| formula | space group | case | method | remark | result |
|---|---|---|---|---|---|
| Cu5Ge2 | R-3m | (0001) plane strained biaxially by -3.6%, remaining dimensions unchanged | DFT-PBE | doubtful | energy relative to the unstrained cell 34.70 meV/atom |
| anatase-type tin(IV) oxide | - | +3% [001] uniaxial strain, lateral dimensions fixed | rigid-ion Morse (force field) | - | energy relative to the unstrained cell 7.229 meV/atom; uniaxial stress, positive in tension 5.711 GPa |
| W4Ag | Fmmm | +1.2% isotropic strain within the (001) plane | EAM (force field) | - | energy relative to the unstrained cell 6.737 meV/atom; mean in-plane stress, positive in tension 5.383 GPa |
| HfZrNb2O8 | Pmm2 | +0.5% biaxial strain in the (001) plane | DFT-PBEsol | - | energy relative to the unstrained cell 0.886 meV/atom; mean in-plane stress, positive in tension 2.908 GPa |